| compound | system | functional | magnetization integrated over the atomic spheres of the Mo at 139.39 fs [Bohr magnetons] | magnetization integrated over the atomic spheres of the Mo at 178.99 fs [Bohr magnetons] |
|---|---|---|---|---|
| initially clean Mo(110) surface with H at a coverage of 7.2 × 10¹⁴ cm⁻² | recoil ejection of Mo from the surface, θ = 0° kick along the outward normal to Mo, 8.211 eV, anchored by 10 Mo-Mo and 2 Mo-H bonds, 1.11 Å below the highest atom, 0.84 nm² cell, 0 K, single trajectory | r²SCAN molecular dynamics | 4.45 | 4.52 |